r²SCAN gives RuTi5 [Cmmm] (+3% uniaxial strain along [100]) a largest Ru–ligand distance in the first coordination shell of 2.790 Å and a strain averaged over the two transverse directions of -0.733 %.
r²SCAN predicts that Cu3AgRu2 [Amm2] has a largest Ru–ligand distance in the first coordination shell of 2.876 Å.
r²SCAN predicts that CuRuY [Imma] (+1% biaxial strain in the (001) plane) has a largest Ru–ligand distance in the first coordination shell of 2.651 Å and an ε_⊥ (normal to the (001) plane) of -1.215 %.
r²SCAN gives Ru2V [Immm] (+1.6% biaxial strain in the (100) plane) a largest Ru–ligand distance in the first coordination shell of 2.773 Å and an ε_⊥ (normal to the (100) plane) of -1.330 %.
r²SCAN predicts that CoIrRuNb [Pmmm] (at 4.5 GPa) has a largest Ru–ligand distance in the first coordination shell of 2.690 Å and a relative change in volume ΔV/V_0 of -1.479 %.
r²SCAN gives RuGe2 [C2/m] (at 5 GPa) a largest Ru–ligand distance in the first coordination shell of 3.053 Å and a relative change in volume ΔV/V_0 of -2.937 %.
r²SCAN predicts that RuB2 [Pmmn] (+0.5% biaxial strain in the (010) plane) has a largest Ru–ligand distance in the first coordination shell of 2.285 Å and an ε_⊥ (normal to the (010) plane) of -0.298 %.
GGA-PBEsol predicts that perovskite RuYO3 (+2.4% biaxial strain in the (010) plane) has a largest Ru–ligand distance in the first coordination shell of 2.099 Å and an ε_⊥ (normal to the (010) plane) of -2.212 %.
r²SCAN gives RuAsP [Pmn21] (+2% biaxial strain in the (001) plane) a largest Ru–ligand distance in the first coordination shell of 2.535 Å and an ε_⊥ (normal to the (001) plane) of -0.652 %.
GGA-PBEsol gives marcasite-type RuN2 a largest Ru–ligand distance in the first coordination shell of 2.083 Å.
HSE gives Ga2Ru [Fddd] a largest Ru–ligand distance in the first coordination shell of 2.741 Å.